Calculated properties

## KMnCl₃(100) surface (P4/mbm, No. 127), 3.4-Å-thick slab
hybrid DFT (HSE06) results
remark: not the ground state
surface energy: 0.2 J/m²

## Sb₄Te₃ (C2/m, No. 12), Mn(Sb) center (site 4 of 4), 1 out of 24
rVV10 results
remark: doubtful: the moment doesn't fit the electron count, so bands are partly filled on this k-mesh
net spin moment of the cell: 4.222 μB
largest spin moment on one atom: 4.153 μB

## ordered HgSn₀.₅Ge₀.₅AsP (C2, No. 5)
DFT-PBEsol results
formation energy: 0.0 eV per atom

## Sc₂CuGa₂ (P4/mbm, No. 127)
DFT-PBEsol results
bulk modulus: 95 GPa

## Ca2AgGa5 (Cmcm)
hybrid DFT (HSE06) results
density of states within about 0.4 eV of the Fermi level: 0.257 states/eV per atom

## full-Heusler MnCo₂Ge, Fe(Co) center, 1 out of 16
DFT (r2SCAN) results
density of states within about 0.4 eV of the Fermi level: 0.405 states/eV per atom
spin polarisation near the Fermi level: 60.98 %
net spin moment of the cell: 39.18 μB
largest spin moment on one atom: 3.258 μB

## Pb₂SnSeTe₂ (P3m1, No. 156)
HISS+SOC results
calculated band gap: 0.2 eV

## Li2TlAsSeS3 (Cm)
DFT-PBEsol results
mean distance from S to its nearest neighbour: 2.189 Å
mean distance from Se to its nearest neighbour: 2.342 Å